DFT results

r²SCAN run on trigonal ordered InP0.5Sb0.5 (space group P-3m1), neutral V_P defect (site 1 of 2), 36-atom supercell, referenced to the pure elements (remark: doubtful) finished: formation energy E_f = 0.87 eV
r2SCAN+SOC run on InBiTe2 (space group R3m), (11-20) surface, 8.8 Å film (remark: doubtful: it includes the strain energy of another functional's geometry) finished: specific surface energy = 0.23 J/m^2
SevenNet-0+D3(BJ) (machine-learned potential) run on trigonal Y2ScAg3S6 (space group P31m) finished: cell volume per atom = 21.9 Å3/atom
PBEsol run on Ga6PSb4As (space group C2) finished: bulk modulus B0 = 58 GPa
r²SCAN run on Hg2Mg3ZnSSe5 (space group Cm) finished: ΔEf = -0.95 eV per atom
PBEsol run on rhombohedral Hf6TiN7 (space group R-3m), O_N defect (site 2 of 4), 4.76% O doping finished: DOS near EF (about ±0.4 eV) = 0.323 states/eV per atom
PET-OMat-S (machine-learned potential) run on tetragonal VCo2Ga3 (space group P4/mmm) finished: arithmetic mean of the Voigt and Reuss shear moduli = 65.82 GPa, Hill Young's modulus EH = 173.3 GPa, c11 = 237.9 GPa, c12 = 105.1 GPa, c13 = 137.9 GPa, c33 = 180.9 GPa
PBEsol run on tetragonal CaRh2GaSi (space group P4/nmm) (remark: without LO-TO splitting) finished: highest Γ-point phonon frequency = 431 cm⁻¹
r²SCAN run on Ti3VSi8 (space group C2), Bi substituting for Si (site 5 of 6), 1 in 24 finished: substitutional energy = 3.34 eV
r²SCAN run on IrSn2 (space group Fm-3m), Ge substituting for Sn, 6.25% Ge finished: DOS near EF (about ±0.4 eV) = 0.414 states/eV per atom
PBEsol run on monoclinic CuAlSeTe (space group Cc) finished: electron band mass = 0.10 m_0
r2SCAN+rVV10 run on orthorhombic LaScCu4 (space group Cmmm), Co_Cu defect, 1/16 substitution (remark: doubtful: it includes the strain energy of another functional's geometry) finished: substitutional energy = 0.66 eV
vdW-DF3-opt1 run on monoclinic SrPO3F (space group P21/c) finished: electron band mass = 0.48 m_0
HSE06 run on orthorhombic Ba3SnS4 (space group Pmm2), neutral S_Sn defect, 32-atom supercell, referenced to the pure elements finished: formation energy E_f = 0.17 eV
r2SCAN+D3(BJ)-ATM run on orthorhombic In5Al2PAs6 (space group Imm2), Sn_In defect (site 2 of 5), 1/10 substitution finished: substitutional energy = 1.36 eV
r²SCAN run on monoclinic MgCdZn3O5 (space group Cm) finished: a-axis length = 10.93 Å, b lattice parameter = 3.287 Å, c-axis length = 8.092 Å